DFT results

1. Si2H6* → SiH3SiH2* + H* on Ru(10-15) precovered with 8.9 O/nm², A = 1.35 nm²: harmonic transition-state theory on rev-vdW-DF2 (remark: this method missed its lab check on clean surfaces' barriers; the layer rearranges into a higher form than its reference, and a lower one may exist; an adsorbate has partly split; an adsorbed state may be short-lived; the search may have missed a lower arrangement of the layer; the barrier may be too low, as DFT didn't follow the whole path) log10 of the reverse rate constant in s⁻¹ at 300 °C, per site at unit coverages 3.1
2. reaction Ni(CH3C(CH2)CH3)(tmeda)Cl* → Ni(tmeda)Cl* + CH3C(CH2)CH3* on Al-terminated NiAl(100), tmeda: tetramethylethylenediamine: harmonic transition-state theory on r2SCAN+rVV10//rev-vdW-DF2 (remark: the same calculation in rev-vdW-DF2 missed its lab check on barriers; no saddle, as the path falls straight to the products; a reactant or product has no intact minimum) log10 of the reverse rate constant in s⁻¹ at 300 °C, per site at unit coverages -6.5
3. the reaction Co(tmeda)Cl2* + Si(CH3)3* → Co(tmeda)Cl* + SiCl(CH3)3* on Co(0001), tmeda: tetramethylethylenediamine: harmonic transition-state theory on optB88-vdW//rev-vdW-DF2 (remark: the same calculation in rev-vdW-DF2 missed its lab check on barriers; a pose with a barely broken bond is lower; the barrier may be far too high, as the path may not begin at the reactant's lowest pose; the path may not begin at the reactant's pose; only an estimate, as no saddle converged) log10 of the reverse rate constant in s⁻¹ at 300 °C, per site at unit coverages 3.1
4. cleavage of NH* to H* + N* on Rh(211) predosed to a coverage of 9.4 NH/nm², A = 1.07 nm²: harmonic transition-state theory on r2SCAN+rVV10//rev-vdW-DF2 (remark: the same calculation in rev-vdW-DF2 missed its lab check on clean surfaces' barriers; the layer rearranges into a higher form than its reference, and a lower one may exist; the slab's lower magnetic state isn't used) log10 of the reverse rate constant in s⁻¹ at 300 °C, per site at unit coverages 8.2
5. the reaction H2O2* → 2 OH* on Mo(110): harmonic transition-state theory on optB88-vdW//rev-vdW-DF2 (remark: the same calculation in rev-vdW-DF2 missed its lab check on barriers; no saddle, as the path falls straight to the products; a reactant or product has no intact minimum) log10 of the reverse rate constant in s⁻¹ at 300 °C, per site at unit coverages -32.3
6. dissociation of adsorbed SiH2I2 into adsorbed SiHI2 and adsorbed H on the Si-terminated (011) surface of IrSi (b < a < c setting) precovered with 8.9 Cl per nm², A = 1.57 nm²: harmonic transition-state theory on RPBE//rev-vdW-DF2 (remark: only an estimate, as no saddle converged) log10 of the reverse rate constant in s⁻¹ at 300 °C, per site at unit coverages -3.6, base-10 logarithm of the reaction probability per incident gas molecule at 300 °C, if not blocked by the layer -27.7
7. the reaction Si2H6* → 2 SiH3* on Si-terminated TaSi2(10-12) precovered with 6.5 I per nm², 1.53 nm² cell: harmonic transition-state theory on rev-vdW-DF2 (remark: this method missed its lab check on clean surfaces' barriers; the surface itself rearranges; the layer rearranges into a higher form than its reference, and a lower one may exist; an adsorbed state may be short-lived; the search may have missed a lower arrangement of the layer; no saddle, and the path may rise further) log10 of the reverse rate constant in s⁻¹ at 300 °C, per site at unit coverages 9.4
8. splitting of surface-bound Si2H6 into surface-bound SiH3SiH2 and H on the Ni/Si-terminated (111) face of NiSi already carrying 6.9 adsorbed chlorine atoms per square nanometer, A = 1.16 nm²: harmonic transition-state theory on rev-vdW-DF2 (remark: this method missed its lab check on clean surfaces' barriers; the layer rearranges into a higher form than its reference, and a lower one may exist; the surface itself rearranges) log10 of the reverse rate constant in s⁻¹ at 300 °C, per site at unit coverages 9.0
9. Al(CH3CH(CH2)CH3)2(ad) + RuF5(ad) → Al(CH3CH(CH2)CH3)2F(ad) + RuF4(ad) on RuAl(110) (Al/Ru-terminated): harmonic transition-state theory on RPBE//rev-vdW-DF2 log10 of the reverse rate constant in s⁻¹ at 300 °C, per site at unit coverages -1.5
10. reaction N2* → 2 N* on Si-terminated tetragonal WSi2(112) precovered with 14.5 Si per nm², A = 1.24 nm²: harmonic transition-state theory on rev-vdW-DF2 (remark: this method missed its lab check on clean surfaces' barriers; the barrier may be far too high, as the path may not begin at the reactant's lowest pose; the search may have missed a lower arrangement of the layer) log10 of the reverse rate constant in s⁻¹ at 300 °C, per site at unit coverages -22.8, log10 of the fraction of gas-phase collisions with the surface that lead to reaction at 300 °C -9.8
11. surface step Si3H8* + Br* → SiH3SiH2SiH2* + HBr* on the Si/Ti-terminated (131) surface of C54 TiSi2, indexed with a < b < c: harmonic transition-state theory on optB88-vdW//rev-vdW-DF2 (remark: the same calculation in rev-vdW-DF2 missed its lab check on barriers; a bond is so stretched that an adsorbate may be little more than its pieces; the saddle has no imaginary mode on a rigid slab; close to its periodic image, so may depend on the cell's size) log10 of the reverse rate constant in s⁻¹ at 300 °C, per site at unit coverages 2.3
12. reaction AlCpI2* → AlI2* + (Cp)* on Al/Rh-terminated RhAl(110): harmonic transition-state theory on RPBE//rev-vdW-DF2 (remark: a pose with a barely broken bond is lower; the barrier may be far too high, as the path may not begin at the reactant's lowest pose; only an estimate, as no saddle converged) log10 of the reverse rate constant in s⁻¹ at 300 °C, per site at unit coverages 5.4
13. reaction Hf(CH3)2Cp2* → Hf(cyclo[CCHCHCHCH])(CH3)2(Cp)* + H* on Si-terminated HfSi(210) (axes b < c < a): harmonic transition-state theory on optB88-vdW//rev-vdW-DF2 (remark: the same calculation in rev-vdW-DF2 missed its lab check on barriers; an adsorbate's ring lies on the surface, and has nearly left its metal) log10 of the reverse rate constant in s⁻¹ at 300 °C, per site at unit coverages 3.1
14. the reaction Si3H8* → SiH3SiH2* + SiH3* on Si-terminated tetragonal MoSi2(112) precovered with 3.6 (Cp) per nm², 1.65 nm² cell: harmonic transition-state theory on r2SCAN+rVV10//rev-vdW-DF2 (remark: the same calculation in rev-vdW-DF2 missed its lab check on clean surfaces' barriers; the layer rearranges into a higher form than its reference, and a lower one may exist; the barrier may be too high, as the path starts above the reactants' lowest state; the search may have missed a lower arrangement of the layer) log10 of the reverse rate constant in s⁻¹ at 300 °C, per site at unit coverages -1.9
15. N2O* → NO* + N* on Ir(111) already carrying 2.9 × 10¹⁴ CH2CHCH2/cm², A = 1.03 nm²: harmonic transition-state theory on RPBE//rev-vdW-DF2 (remark: the barrier may be far too high, as the path may not begin at the reactant's lowest pose) log10 of the reverse rate constant in s⁻¹ at 300 °C, per site at unit coverages -3.7, base-10 logarithm of the reaction probability per incident gas molecule at 300 °C, if not blocked by the layer -13.8
16. the reaction SiCl3N(C(CH3)(NCH3))(CH3)* → SiCl2N(C(CH3)(NCH3))(CH3)* + Cl* on Co/Si-terminated CoSi2(110): harmonic transition-state theory on optB88-vdW//rev-vdW-DF2 (remark: the same calculation in rev-vdW-DF2 missed its lab check on barriers; the saddle is mainly another motion than the bond's breaking) log10 of the reverse rate constant in s⁻¹ at 300 °C, per site at unit coverages -2.6, log10 of the fraction of gas-phase collisions with the surface that lead to reaction at 300 °C -4.6